Computed values

5-layer stack of WS2 in AbA BcB CaC BcB CbC stacking, sites lettered from the bottom, anions in capitals by rev-vdW-DF2 with spin-orbit coupling (remark: not checked against measurements) => mean electrostatic potential at layer 2's atoms minus layer 1's (from the bottom) -51.7 mV, mean electrostatic potential at layer 3's atoms minus layer 2's (from the bottom) -59.7 mV, mean electrostatic potential at layer 4's atoms minus layer 3's (from the bottom) 58.9 mV, mean electrostatic potential at layer 5's atoms minus layer 4's (from the bottom) -8.4 mV
stack of α-In2Se3 (fourfold side up), α-In2Se3 (fourfold side down) and α-In2Se3 (fourfold side down) (bottom to top) in AcBbA CbBaC AbBcA stacking, sites lettered from the bottom, anions in capitals by rev-vdW-DF2 (remark: not checked against measurements; rough, as the gap is nearly or fully closed) => mean electrostatic potential at layer 2's atoms minus layer 1's (from the bottom) 156.3 mV, mean electrostatic potential at layer 3's atoms minus layer 2's (from the bottom) -808.2 mV
4-layer stack of InSe in AbbA BccB CbbC AccA stacking, sites lettered from the bottom, anions in capitals by r2SCAN+rVV10 (remark: not checked against measurements) => mean electrostatic potential at layer 2's atoms minus layer 1's (from the bottom) 11.5 mV, electron transfer upward from layer 1 to layer 2 0.22 ×10¹² cm⁻², mean electrostatic potential at layer 3's atoms minus layer 2's (from the bottom) 0.0 mV, electron transfer upward from layer 2 to layer 3 0.00 ×10¹² cm⁻², mean electrostatic potential at layer 4's atoms minus layer 3's (from the bottom) -11.5 mV, electron transfer upward from layer 3 to layer 4 -0.22 ×10¹² cm⁻²
5-layer stack of MoS2 in AbA BcB CbC BcB CbC stacking, sites lettered from the bottom, anions in capitals by r2SCAN+rVV10 (remark: not checked against measurements) => mean electrostatic potential at layer 2's atoms minus layer 1's (from the bottom) -47.6 mV, electron transfer upward from layer 1 to layer 2 1.70 ×10¹² cm⁻², mean electrostatic potential at layer 3's atoms minus layer 2's (from the bottom) -1.0 mV, electron transfer upward from layer 2 to layer 3 -0.02 ×10¹² cm⁻², mean electrostatic potential at layer 4's atoms minus layer 3's (from the bottom) -0.2 mV, electron transfer upward from layer 3 to layer 4 0.00 ×10¹² cm⁻²
stack of α-In2Se3-type In2S3 (fourfold side down), α-In2Se3-type In2S3 (fourfold side up) and α-In2Se3-type In2S3 (fourfold side up) (bottom to top) in AbBcA BaCcB CbAaC stacking, sites lettered from the bottom, anions in capitals by rev-vdW-DF2 with spin-orbit coupling (remark: not checked against measurements; rough, as the gap is nearly or fully closed) => mean electrostatic potential at layer 2's atoms minus layer 1's (from the bottom) -76.6 mV, mean electrostatic potential at layer 3's atoms minus layer 2's (from the bottom) 1122.5 mV
a 3-layer stack of MoSe2 in AbA CaC AbA stacking, sites lettered from the bottom, anions in capitals by rev-vdW-DF2 (remark: not checked against measurements) => mean electrostatic potential at layer 2's atoms minus layer 1's (from the bottom) 61.0 mV, mean electrostatic potential at layer 3's atoms minus layer 2's (from the bottom) -61.0 mV
few-layer WSe2 (N = 3, stacking order AbA BcB AbA), sites lettered from the bottom, anions in capitals by rev-vdW-DF2 (remark: not checked against measurements) => mean electrostatic potential at layer 2's atoms minus layer 1's (from the bottom) -40.8 mV, mean electrostatic potential at layer 3's atoms minus layer 2's (from the bottom) 40.8 mV
a 3-layer stack of GaS in AbbA BaaB AbbA stacking, sites lettered from the bottom, anions in capitals by r2SCAN+rVV10 (remark: not checked against measurements) => mean electrostatic potential at layer 2's atoms minus layer 1's (from the bottom) 6.5 mV, electron transfer upward from layer 1 to layer 2 -0.03 ×10¹² cm⁻², mean electrostatic potential at layer 3's atoms minus layer 2's (from the bottom) -6.5 mV, electron transfer upward from layer 2 to layer 3 0.02 ×10¹² cm⁻²
7-layer stack of BN in Ab Bc Ca Ab Bc Ca Ab stacking, sites lettered from the bottom, anions in capitals by rev-vdW-DF2 (remark: not checked against measurements) => mean electrostatic potential at layer 2's atoms minus layer 1's (from the bottom) 163.1 mV, mean electrostatic potential at layer 3's atoms minus layer 2's (from the bottom) 143.6 mV, mean electrostatic potential at layer 4's atoms minus layer 3's (from the bottom) 142.2 mV, mean electrostatic potential at layer 5's atoms minus layer 4's (from the bottom) 141.9 mV, mean electrostatic potential at layer 6's atoms minus layer 5's (from the bottom) 140.1 mV, mean electrostatic potential at layer 7's atoms minus layer 6's (from the bottom) 108.0 mV
a 4-layer stack of H-MoTe2 in AbA BcB CaC AcA stacking, sites lettered from the bottom, anions in capitals by HSE06 on r2SCAN+rVV10 geometries (remark: not checked against measurements) => mean electrostatic potential at layer 2's atoms minus layer 1's (from the bottom) -43.2 mV, mean electrostatic potential at layer 3's atoms minus layer 2's (from the bottom) -51.4 mV, mean electrostatic potential at layer 4's atoms minus layer 3's (from the bottom) -9.3 mV
stack of α-In2Se3-type Ga2Se3 (fourfold side up), α-In2Se3-type Ga2Se3 (fourfold side down) and α-In2Se3-type Ga2Se3 (fourfold side down) (bottom to top) in AcBbA BcCaB CaAbC stacking, sites lettered from the bottom, anions in capitals by DFT (LDA) (remark: not checked against measurements; rough, as the gap is nearly or fully closed) => mean electrostatic potential at layer 2's atoms minus layer 1's (from the bottom) 85.7 mV, mean electrostatic potential at layer 3's atoms minus layer 2's (from the bottom) -896.0 mV
4-layer stack of GaSe in AbbA BccB AbbA BccB stacking, sites lettered from the bottom, anions in capitals by rev-vdW-DF2 with spin-orbit coupling (remark: not checked against measurements) => mean electrostatic potential at layer 2's atoms minus layer 1's (from the bottom) -13.3 mV, mean electrostatic potential at layer 3's atoms minus layer 2's (from the bottom) 26.5 mV, mean electrostatic potential at layer 4's atoms minus layer 3's (from the bottom) -37.9 mV